Computed values

HSE12s predicts that P substituting for S (site 1 of 4) in HfZrNb2S8 (C2/m) (1 in 16) has a density of electronic states g(E) within roughly 0.4 eV on either side of the Fermi level of 0.291 states/eV per atom.
r2SCAN+D3(BJ) predicts that a vanadium-on-Hf substitution in tetragonal HfCuAl2 (No. 123) (site fraction 1/8) has a density of electronic states g(E) within roughly 0.4 eV on either side of the Fermi level of 0.359 states/eV per atom.
GGA-PBEsol predicts that a neutral Ir-on-Al antisite in cubic Ir7Al (No. 225) (32-site supercell) has a density of electronic states g(E) within roughly 0.4 eV on either side of the Fermi level of 0.806 states/eV per atom.
HSE gives As substituting for Ge (site 1 of 5) in Sn4Si4C3Ge5 (P1) (1 in 10) a density of electronic states g(E) within roughly 0.4 eV on either side of the Fermi level of 0.103 states/eV per atom.
DFT-LDA predicts that a N-on-O substitution (site 14 of 15) in Magnéli phase Ti8O15 (site fraction 1/30) has a density of electronic states g(E) within roughly 0.4 eV on either side of the Fermi level of 0.470 states/eV per atom, a total magnetization of the cell of 0.003 μ_B and a maximum site-projected spin moment of 0.001 μ_B.
HSE gives a Ti-on-Mo substitution (site 3 of 3) in monoclinic Ta6WMo5 (No. 12) (site fraction 1/10) a density of electronic states g(E) within roughly 0.4 eV on either side of the Fermi level of 0.651 states/eV per atom.
r2SCAN+SOC predicts that a Si-on-Al substitution (next to 6 Al and 8 Ru) in orthorhombic Ru3PtAl4 (No. 47) (site fraction 1/16) has a density of electronic states g(E) within roughly 0.4 eV on either side of the Fermi level of 0.446 states/eV per atom.
mBEEF gives a neutral Ga-on-Ni antisite (site 2 of 5) in CrNi14Ga (P4/mmm) (32-atom cell) a density of electronic states g(E) within roughly 0.4 eV on either side of the Fermi level of 0.911 states/eV per atom, a spin polarization near the Fermi level of -34.89 %, a total magnetization of the cell of 20.73 μ_B and a maximum site-projected spin moment of 2.895 μ_B.
OFR2 gives a Ga-on-Al substitution (next to 9 Al and 3 Mo) in rhombohedral MoAl5 (No. 167) (site fraction 1/40) a density of electronic states g(E) within roughly 0.4 eV on either side of the Fermi level of 0.259 states/eV per atom.
HISS gives Fe3Co5 (I4/mmm) a density of electronic states g(E) within roughly 0.4 eV on either side of the Fermi level of 0.226 states/eV per atom, a spin polarization near the Fermi level of -10.60 % and a maximum site-projected spin moment of 3.360 μ_B.
BLYP predicts that tetragonal MgHfPt14 (No. 123) has a density of electronic states g(E) within roughly 0.4 eV on either side of the Fermi level of 1.073 states/eV per atom.
r2SCAN+rVV10 gives G-phase Ti6Ni7Al16 a density of electronic states g(E) within roughly 0.4 eV on either side of the Fermi level of 0.383 states/eV per atom.
HSE gives hexagonal Ni2Si (No. 189) (remark: doubtful: it relaxed to a cell whose proportions differ from the given one's by over 8%) a density of electronic states g(E) within roughly 0.4 eV on either side of the Fermi level of 0.189 states/eV per atom.
GGA-PBEsol gives a Pb-on-Mo substitution in β-MoGe2 (No. 139) (6.25% Pb substitution) a density of electronic states g(E) within roughly 0.4 eV on either side of the Fermi level of 0.310 states/eV per atom.
HSE predicts that the neutral Ca self-interstitial in tetragonal Ca2Pt3InAl4 (No. 115) (30-site supercell) has a density of electronic states g(E) within roughly 0.4 eV on either side of the Fermi level of 0.376 states/eV per atom.
r²SCAN predicts that a neutral Ir monovacancy (4-fold site) in cubic Y4Ir7Ge6 (No. 229) (34-site supercell) has a density of electronic states g(E) within roughly 0.4 eV on either side of the Fermi level of 0.345 states/eV per atom.
r²SCAN gives monoclinic Mg3Zn8Ga (No. 8) a density of electronic states g(E) within roughly 0.4 eV on either side of the Fermi level of 0.265 states/eV per atom.
HSE predicts that a neutral Ag-on-Rh antisite in cubic RhAg7 (No. 225) (32-site supercell) has a density of electronic states g(E) within roughly 0.4 eV on either side of the Fermi level of 0.250 states/eV per atom.
GGA-PBEsol predicts that orthorhombic Sr2Au (No. 58) has a density of electronic states g(E) within roughly 0.4 eV on either side of the Fermi level of 0.638 states/eV per atom.
r²SCAN gives a Ru-on-Co substitution (site 4 of 7) in trigonal Co7Ni2Cu (No. 156) (4.76% Ru substitution) a density of electronic states g(E) within roughly 0.4 eV on either side of the Fermi level of 0.771 states/eV per atom, a spin polarization near the Fermi level of -57.39 %, a total magnetization of the cell of 41.31 μ_B and a maximum site-projected spin moment of 1.936 μ_B.
GGA-PBEsol gives a neutral Ta-on-Fe antisite in TaFe4In (F-43m) (24-atom cell) a density of electronic states g(E) within roughly 0.4 eV on either side of the Fermi level of 0.838 states/eV per atom, a spin polarization near the Fermi level of -9.84 %, a total magnetization of the cell of 22.63 μ_B and a maximum site-projected spin moment of 1.858 μ_B.
v2-sregTM gives orthorhombic Ag2HgGeS2Te2 (No. 42) a density of electronic states g(E) within roughly 0.4 eV on either side of the Fermi level of 0.106 states/eV per atom.
r2SCAN-L predicts that Bi substituting for P in Nb5B2P (Fmmm) (1 in 4) has a density of electronic states g(E) within roughly 0.4 eV on either side of the Fermi level of 0.308 states/eV per atom.
MS0 predicts that a neutral Cu-on-Ti antisite (next to 4 Al and 8 Ti) in tetragonal Ti4CuAl (No. 123) (24-site supercell) (remark: doubtful: the average over energy may be far from the value at the Fermi level itself, and can even change the other way) has a density of electronic states g(E) within roughly 0.4 eV on either side of the Fermi level of 0.821 states/eV per atom.
optB88-vdW gives a neutral Zr-on-Nb antisite in hexagonal Zr3Nb2Ge3 (No. 193) (32-site supercell) a density of electronic states g(E) within roughly 0.4 eV on either side of the Fermi level of 0.594 states/eV per atom.
GGA-PBEsol predicts that a neutral Ga monovacancy in rhombohedral BaCa2Zn2Ga2 (No. 166) (28-site supercell) (remark: doubtful: the average over energy may be far from the value at the Fermi level itself, and can even change the other way) has a density of electronic states g(E) within roughly 0.4 eV on either side of the Fermi level of 0.540 states/eV per atom.
BEEF-vdW predicts that the neutral Y self-interstitial in orthorhombic Y2ZnAl (No. 38) (24-site supercell) has a density of electronic states g(E) within roughly 0.4 eV on either side of the Fermi level of 0.917 states/eV per atom.
HISS gives a Sb-on-Sn substitution in A15 Nb3Sn (site fraction 1/8) a density of electronic states g(E) within roughly 0.4 eV on either side of the Fermi level of 0.883 states/eV per atom.
r²SCAN gives a neutral Si monovacancy (next to 1 Ge, 4 Si, 1 Ta and 4 W) in tetragonal TaWGeSi3 (No. 99) (24-site supercell) a density of electronic states g(E) within roughly 0.4 eV on either side of the Fermi level of 0.334 states/eV per atom.
r²SCAN gives a Cd-on-Mg substitution (site 3 of 3) in orthorhombic Mg2Pt3Al (No. 65) (site fraction 1/12) a density of electronic states g(E) within roughly 0.4 eV on either side of the Fermi level of 0.223 states/eV per atom.
HSE gives a neutral Al monovacancy (7-fold site) in monoclinic CaY2Cu2Al7 (No. 12) (36-site supercell) a density of electronic states g(E) within roughly 0.4 eV on either side of the Fermi level of 0.356 states/eV per atom.
TM gives a Sn-on-Al substitution in hexagonal Nb2WAlC2 (No. 186) (site fraction 1/8) a density of electronic states g(E) within roughly 0.4 eV on either side of the Fermi level of 0.428 states/eV per atom.